Simulation summary

compound	space group	functional	result	lab value
MgAl2SiO6	Cmcm	DFT (r2SCAN)	crystal density 3.60 g/cm³; signed distance to the hull of all other phases (positive above) 8 meV/atom; atomization energy per atom 6.24 eV/atom	-
CaZn₃Fe₈O₁₆	I4̄2d	r2SCAN+U	crystal density 5.01 g/cm³; signed distance to the hull of all other phases (positive above) 22 meV/atom	-
orthorhombic Zr₃N₄	-	DFT (r2SCAN)	crystal density 6.30 g/cm³; signed distance to the hull of all other phases (positive above) -28 meV/atom; atomization energy per atom 6.98 eV/atom	Zr3N4 (cubic (c-Zr3N4), I-43d): density 7.15 g/cm³
LaMg₃InAs₄	P2/m	r2SCAN+rVV10	crystal density 4.45 g/cm³; atomization energy per atom 3.62 eV/atom	-
Ca₃RhBi₃	Immm	DFT (r2SCAN)	crystal density 6.94 g/cm³; signed distance to the hull of all other phases (positive above) 27 meV/atom; atomization energy per atom 3.46 eV/atom; density of states at the Fermi level 0.14 per eV per atom	-
Lu₂Ta₃ReRu₈OsSn₅	I4̄m2	DFT (r2SCAN)	crystal density 13.50 g/cm³; signed distance to the hull of all other phases (positive above) 29 meV/atom; atomization energy per atom 6.18 eV/atom; density of states at the Fermi level 0.03 per eV per atom	-
Hg₃Bi₂P₄	Pm	r2SCAN+rVV10	crystal density 8.53 g/cm³; signed distance to the hull of all other phases (positive above) 23 meV/atom; atomization energy per atom 2.37 eV/atom; density of states at the Fermi level 0.21 per eV per atom	-
CoNi₃Si₄	Pm	DFT (r2SCAN)	crystal density 6.11 g/cm³; signed distance to the hull of all other phases (positive above) 8 meV/atom; atomization energy per atom 5.14 eV/atom; density of states at the Fermi level 0.25 per eV per atom	-
KNaTiF₆	P312	DFT (r2SCAN)	crystal density 2.52 g/cm³; signed distance to the hull of all other phases (positive above) 17 meV/atom; atomization energy per atom 4.80 eV/atom	-
BaCu₄O₅	C2/m	DFT (r2SCAN)	crystal density 5.45 g/cm³; signed distance to the hull of all other phases (positive above) 42 meV/atom; atomization energy per atom 4.35 eV/atom	-
BiSnGeO₅	Pnn2	r2SCAN+rVV10	crystal density 7.76 g/cm³; signed distance to the hull of all other phases (positive above) 107 meV/atom; atomization energy per atom 4.68 eV/atom	-
ZrMnP₂S	C2/m	r2SCAN+rVV10	crystal density 5.01 g/cm³; signed distance to the hull of all other phases (positive above) 50 meV/atom; atomization energy per atom 5.01 eV/atom; density of states at the Fermi level 0.23 per eV per atom	-
ReO3-type FeF₃	Pm3̄m	r2SCAN+U	crystal density 3.27 g/cm³	FeF3 (R-3c): density 3.52 g/cm³ (293 K)
PrZn₃	Pnma	DFT (r2SCAN)	crystal density 7.14 g/cm³; signed distance to the hull of all other phases (positive above) 15 meV/atom; density of states at the Fermi level 0.62 per eV per atom	-
FeSn₂Ge	Cmcm	DFT (r2SCAN)	crystal density 7.09 g/cm³; signed distance to the hull of all other phases (positive above) 340 meV/atom; atomization energy per atom 3.45 eV/atom; density of states at the Fermi level 0.47 per eV per atom	-
MgCr6Sn	I4/mmm	DFT (r2SCAN)	crystal density 6.05 g/cm³; atomization energy per atom 3.20 eV/atom; density of states at the Fermi level 0.307 per eV per atom	-